PBE0-D3(BJ) on r2SCAN+rVV10 geometries gives the reaction Si-O + CH3OH → Si-OCH3 + H-O of one molecule with one Si-O bond in porous organosilicate glass (SiCOH) with two methyl groups to three Si (modelled as Si27C18O45H54) (lowest found in a search over such bonds) (remark: the same calculation in r2SCAN+rVV10 missed its lab check on reaction energies; the glass is a bond-switching model) an E(product) − E(empty glass) − E(free molecule) of -0.45 eV.

HSE06 on r2SCAN geometries predicts that In₂O₃ (Ia-3) doped on O sites at an atomic ratio Br/(Br + O) = 4.17% (1.9×10²¹ cm⁻³) (regularly spaced neutral dopants, constrained to the pristine r2SCAN cell, no SO coupling) (remark: not checked against measurements) has a doping-induced shift of the lowest sublevel of the split valence band edge of -0.244 eV, a VBM spectral weight (lowest split component) of 8 %, a doping-induced shift of the second-lowest sublevel of the split valence band edge of -0.040 eV, a spectral weight w of the second-lowest-lying state split from the VB edge of 69 %, a doping-induced shift of the third-lowest level into which the valence band edge splits of 0.103 eV and a spectral weight of the third-lowest level into which the valence band edge splits of 10 %.

RPBE gives an isolated Cr atom adsorbed at the B-type ledge of Hf(0001) (triangular microfacet geometry) an E_step − E_terrace (adatom at the lower step edge) of -0.467 eV.

r2SCAN meta-GGA predicts that C on N's site next to Mg on Si's site in β-Si3N4 (space group P63/m) (in its lowest form at each charge) (remark: not checked against measurements) has a minimum principal component of the elastic dipole tensor, charge state -1, Fermi level at the valence band maximum (positive for expansion) of 4.4 eV, a median eigenvalue of Pij for q = -1 and EF = Ev (positive = lattice expansion) of 17.7 eV and a largest eigenvalue of the defect force-dipole tensor at charge -1, with the Fermi level at the valence band edge (positive when the defect expands the lattice) of 24.0 eV.

HSE06 hybrid DFT gives a complex of a silicon-on-carbon antisite and silicon-site magnesium (Si_C–Mg_Si) in 4H-silicon carbide (on the quasi-cubic site of C and the quasi-cubic site of Si, net spin 0 μB at charge 0 and 1 μB at charge -1) (remark: such values missed their lab check) a 0 K emission peak width (FWHM) for capture of a CBM electron by the 0 charge state of 0.36 eV and an emission FWHM at 0 K for hole capture in charge state -1 of 0.33 eV.

r2SCAN meta-GGA predicts that ruthenium impurity at the CSL Σ5 (210)[001] symmetric tilt boundary in fcc iridium (Ir substitutional site, 2.8 Å off the boundary plane, 1 solute/0.83 nm²) (remark: this method missed its lab check) has a ΔE_seg (bulk Ir substitutional reference, negative = exothermic segregation) of -0.01 eV.

r2SCAN meta-GGA gives a complex of an oxygen vacancy defect and oxygen-site nitrogen (Vac_O–N_O) in C-type yttrium oxide (charge -1, C1 symmetry, atom: the defect's N, with 4 Y as neighbours) a largest eigenvalue of the on-site force-constant matrix (all other atoms held fixed) of 16.3 eV/Å², an intermediate principal value of the onsite force-constant tensor Φii (all other atoms clamped) of 13.2 eV/Å² and an on-site force constant along the softest direction (all other atoms fixed) of 9.68 eV/Å².

r2SCAN meta-GGA gives a complex of a zinc substitutional and an indium substitutional (Zn_Si–In_Si) in diamond cubic silicon (lowest-energy structure taken separately for each charge) an E(-1/0) - E_VBM of 0.14 eV, a pressure derivative of the (0/-1) level position above the valence-band maximum of 0 meV/GPa and a d[EC − ε(0/-1)]/dP of -17 meV/GPa.

r2SCAN+rVV10 predicts that the etch step *Ga + *NH2 + HF(g) + HF(g) → *Ga-F + HF(g) + NH3(g) (HF turning NH2 into NH3, with a second HF as the proton's relay) on GaN(0001), with NH2 on three in four of the top Ga atoms and NH3 on the rest (1.05 nm² cell) (remark: not checked against measurements; includes a rearrangement after desorption; the polar slab has an unscreened field) has a desorption energy (E_des) of both product molecules of -0.54 eV.

optB88-vdW//rev-vdW-DF2 gives the reaction Al(CH3CH(CH2)CH3)3Cl* + Ni(tmeda)Cl* → Ni(CH3CH(CH2)CH3)(tmeda)Cl* + Al(CH3CH(CH2)CH3)2Cl* on Al-terminated Ni2Al3(10-11) (tmeda: tetramethylethylenediamine) (remark: the same calculation in rev-vdW-DF2 missed its lab check; only an estimate, as no saddle converged; further bonds break past the saddle; the top lies below the separated reactants or products) a barrier height from the separately adsorbed reactants of 2.40 eV.

harmonic transition-state theory on optB88-vdW//rev-vdW-DF2 gives the reaction AlH(CH3)2* → AlH(CH3)* + CH3* on Al/Ni-terminated NiAl(110) precovered with 1.2 iPr-dad per nm² (1.64 nm² cell, iPr-dad: 1,4-diisopropyl-1,4-diazabutadiene) (remark: the same calculation in rev-vdW-DF2 missed its lab check on clean surfaces' barriers) a log₁₀ of the forward rate constant kf (s⁻¹) at 200 °C of 5.5, a log₁₀ of the forward rate constant kf (s⁻¹) at 300 °C of 6.6, a log₁₀ of the forward rate constant kf (s⁻¹) at 400 °C of 7.4, a log10(k_rev/s⁻¹) at 300 °C, per site at unit coverages of 12.3 and a log10 γ (reaction probability per gas-phase collision with the surface, no blocking by the layer, 300 °C) of 0.0.

r2SCAN+rVV10 predicts that a Ga atom (in CH4GaO; bonded to O and C, and to 2 O of the surface) of the adsorbed product of the step O-GaMe2* + H2O → O-GaMe(OH)* + CH4 (earlier: GaMe3 binds at O-H and loses Me as CH4) on rutile SnO₂(110) bearing terminal and bridging OH at 4.7 and 4.7 nm⁻² respectively (θ = 0.78 nm⁻²) (remark: the product may have lower forms) has a Ga–O bond length of 1.84 angstrom, a Ga–C bond length of 1.94 angstrom, a minimum Ga–O bond distance to the substrate of 1.91 angstrom, a maximum bond length r_max(Ga–O_surf) of 1.95 angstrom and a height relative to the topmost heavy atom of the surface before adsorption of 0.9 angstrom.

r2SCAN+rVV10 gives the band of the bend of CH bonded to two C and Ru (the 3rd highest in wavenumber of 3 such; 5 modes per cell) at the reacting site before the step O-H* + O-Ru(EtCp)* → (O)2Ru* + EtCpH (earlier: Ru(EtCp)(dmpd) binds at O-H and loses dmpd as Hdmpd; dmpd = 2,4-dimethylpentadienyl) on amorphous SiO₂ with a surface OH density of 4.1 nm⁻² (cell covering 1.5 square nanometres) (remark: such values missed their lab check in r2SCAN+rVV10; one small patch, and a learned potential made the glass) a ν̃_harm of the band's lowest-wavenumber component of 839 cm^-1 and a highest harmonic normal-mode frequency within the band of 914 cm^-1.

GGA-PBEsol predicts that a single Sn adatom on Rh(111) has an adatom–Rh bond length (shortest) at the most stable site of 2.62 angstrom, a height h at the preferred adsorption site, above the top atom of the clean surface of 2.12 angstrom, a q_Bader at the most stable adsorption site of 0.56 e, an absolute Hirshfeld spin moment of the adatom at its most stable site of 0.00 μB and an energy in the hcp hollow less that in the fcc hollow of -0.012 eV.

DFT-LDA gives a bilayer of SnSSe (S-Sn-Se from the bottom) midway between AbC AcB and AbC BaC stacking (site order: bottom to top, uppercase = anion) (remark: not checked against measurements) a relative energy ΔE (reference: AbC AcB stacking) of 18.83 meV per unit cell, a van der Waals gap (distance between facing atomic planes) of 2.929 angstrom and a Δφ (electrostatic potential in vacuum, above minus below) of 488.2 mV.

r2SCAN on r2SCAN+rVV10 geometries gives a free-standing (001) film of 4 cation layers cut from θ (C2/m) Al2O3 (indexed on a 11.8 × 2.9 × 5.6 Å cell, bare) (remark: not checked against measurements; it may have no barrier to the lower form; only metastable) a vacuum-level difference ΔE_vac between the two sides (absolute value) of 2.39 eV.

DD-PBE0 on HSE06 geometries gives In on Hf's site next to Ta on Hf's site in monoclinic HfO2 (space group P21/c) (charge -1, spin 1/2, about C1 symmetry, nucleus: Hf with 7 O at 2.04 to 2.24 Å, 3.41 Å from the atom with the most spin) (remark: hardly checked against measurements for such a metal; the isotropic part lacks core polarization) a ¹⁷⁷Hf Fermi contact hyperfine interaction of 23.8 MHz and a ¹⁷⁷Hf dipolar HFC A_dip (A∥ = A_iso + 2A_dip) of -0.48 MHz.

LAK with a full core hole on r2SCAN geometries predicts that an O atom (neighbours Zn at 1.94 Å (which has 4 O), Zn at 2.05 Å (4 O), In at 2.07 Å (5 O), Zn at 2.13 Å (4 O); 1.94 Å from the defect) at an O vacancy (charge +2; the missing O was bonded to 1 In, 1 Ga and 1 Zn; nearest metals Zn at 1.9 Å, In at 2.2 Å, Zn at 2.5 Å, Ga at 3.1 Å and Zn at 3.4 Å) in amorphous InGaZnO₄ quenched at 270 K/ps (1 eV line broadening, absolute energy scale set by the measured peak of ZnO) (remark: not checked against measurements; a learned potential made the glass; includes a lasting rearrangement of the glass) has an oxygen K-edge photoabsorption cross section at peak 1 of 4 of 1.10 Mb, an O K-edge XANES peak height (absolute cross section, 2nd of 4 peaks) of 0.55 Mb, an oxygen K-edge X-ray absorption cross section at peak 3 of 4 of 0.55 Mb and a cross section at the 4th of 4 maxima in the O K-edge XANES of 0.45 Mb.

rev-vdW-DF2//r2SCAN+rVV10 gives the reaction Sn* + 4 F* + 3 H(Me2amd)(g) → Sn vacancy + SnF(Me2amd)3(g) + 3 HF(g) (Me2amd = N,N'-dimethylacetamidinate) at a top Sn atom (originally bonded to 6 F) on SnF4(001) (1.65 nm² cell) (remark: r2SCAN+rVV10 missed its lab check on which materials etch) an overall ΔE per removed atom of 3.25 eV.

ωB97M-V//ωB97X-D3(BJ) gives the gas-phase dissociative ionization e⁻ + YEt2(NH2) → YEt(NH2)⁺ (rearranged) + C2H5 + 2 e⁻ (remark: not checked against measurements) a thermochemical threshold at 0 K of 7.98 eV.

r2SCAN meta-GGA predicts that an H atom (neighbours Zn at 1.70 Å (which has 3 O), In at 2.01 Å (5 O); nearest O at 2.73 and 2.80 Å) at an O vacancy holding two H (charge +2; as one H on metal and a hydroxyl; the missing O was bonded to 2 In and 2 Zn; nearest metals Zn at 1.9 Å, In at 2.1 Å, Zn at 2.6 Å, In at 3.0 Å and In at 3.6 Å) in indium zinc oxide (amorphous, 1 In per 1 Zn) (remark: such values missed their lab check, which had only other elements; a learned potential made the glass) has a C_Q (e²qQ/h) of ²H of 0.050 MHz and a ηQ of 0.29.

r2SCAN+rVV10 gives antipolar o-HfO₂ (Pbca) with 3.12% Be cation substitution compensated by 1.56% vacancies on the O sublattice (+2% biaxial strain relative to the polar phase's (001) plane, lowest-energy orientation for this phase, one Hf₃₁BeO₆₃ SQS cell) a crystal volume per cation-sublattice site of 33.67 Å³ and an average in-plane stress (positive = tensile, negative = compressive) of 8.8 GPa.

rev-vdW-DF2 gives the splitting of surface-bound CH₃C(CH₂)NCH into surface-bound CH₂C(CH₂)NCH and one hydrogen adatom on the nickel/silicon-terminated (010) face of NiSi (b the shortest axis, c the longest) (remark: not checked against measurements) a ΔE of reaction with adsorbates at infinite separation of 0.10 eV.

G0W0@ωB97X-D3(BJ)//ωB97X-D3(BJ) gives gaseous CaO (name: calcium monoxide) an electron binding energy of occupied level 1, numbered downward from the highest with degenerate levels taken together of 6.3 eV.

LAK on r2SCAN geometries gives a Ga atom (bonded to 5 O at 1.86 to 2.00 Å) in amorphous In-Ga oxide (In:Ga = 3:1) (defect-free, quenched sample 6) (remark: such values missed their lab check; a learned potential made the glass; the sign means little, as η is near 1) a quadrupole interaction constant C_Q of the ⁷¹Ga nucleus of -21.4 MHz.

r2SCAN+rVV10 predicts that a Si atom (in C4H11NSi; bonded to 2 H and N, and to 3 Mo of the surface) of reacted SiH3(NEt2) (split into C4H11NSi (on Mo) and 2 × H (on Mo)) on clean Mo(110) surface (θ = 0.89 nm⁻²) (remark: other products may be lower) has a smallest bonded Si–H distance of 1.49 angstrom, a distance from Si to its farthest bonded H neighbor of 1.63 angstrom, a Si–N bond length of 1.85 angstrom, a minimum Si–Mo bond distance to the substrate of 2.50 angstrom, a maximum bond length r_max(Si–Mo_surf) of 2.71 angstrom and a height relative to the topmost heavy atom of the surface before adsorption of 2.1 angstrom.

r2SCAN on r2SCAN+rVV10 geometries gives a surface Zr atom (bonded to 8 O; 1.9 Å below the adsorbate-free surface's top heavy atom) beside intact adsorbed BCl3 on hydroxylated m-ZrO₂(1̄11) slab with 4.5 bridge-bonded OH per nm² of surface (θ = 0.75 nm⁻²) (remark: a bond of the surface opens) a ground-state q_Bader(Zr) of 2.67 e and a QTAIM charge of Zr in the presence of the core hole, including the hole's charge of 2.71 e.

HSE06 hybrid DFT predicts that a complex of a zinc vacancy defect and zinc-site indium (Vac_Zn–In_Zn) in wurtzite zinc oxide (space group P6₃mc, no. 186) (spin magnetic moments of 1 and 0 μB in charge states 0 and -1, respectively) (remark: such values missed their lab check) has a 0 K emission peak width (FWHM) for capture of a CBM electron by the 0 charge state of 0.45 eV.

r2SCAN meta-GGA predicts that an extra Nb atom in amorphous Hf41Si11N48 (relaxed from the largest voids, mean over sites) (remark: a learned potential made the glass) has a Nb Bader charge at the local minimum of 1.09 e, a V_Bader(Nb) at the energy minimum of 15.7 Å³, a magnetic moment on Nb at its relaxed site of 0 μB and a shortest interatomic distance from Nb after relaxation of 2.15 angstrom.

ωB97X-D3(BJ) gives an intermediate of the gas-phase ligand exchange Ru(CH3)Cp(CO)2 + GeH4 → RuHCp(CO)2 + GeH3CH3 (on the singlet surface, with no reacting bonds present except the existing Ru–C and the new Ru–H) a S − S(separated reactants) at 298 K and 1 bar of -141.7 J/(mol K), a length of the extra ruthenium-germanium bond connecting the two reaction partners of 2.48 angstrom, a Mayer bond order of the extra ruthenium–germanium bond connecting the two reactant fragments of 0.65 and a sum of Hirshfeld charges on the atoms of the first reactant of 0.01 e.

optB86b-vdW on r2SCAN geometries predicts that silver diffusion via vacancies in molybdenum monocarbide (MoC) (space group P6̄m2, no. 187) (substitutional on the C site, paired with V_C) (remark: the same calculation in r2SCAN missed its lab check; an upper bound) has a Q at fixed vacancy concentration of 2.07 eV.

r2SCAN meta-GGA gives C on N's site next to Sc on Al's site in wurtzite AlN (space group P63mc) (in its lowest form at each charge) (remark: not checked against measurements) a minimum principal component of the elastic dipole tensor, charge state +3, Fermi level at the valence band maximum (positive for expansion) of 10.3 eV, a median eigenvalue of Pij for q = +3 and EF = Ev (positive = lattice expansion) of 11.3 eV and a largest eigenvalue of the defect force-dipole tensor at charge +3, with the Fermi level at the valence band edge (positive when the defect expands the lattice) of 34.7 eV.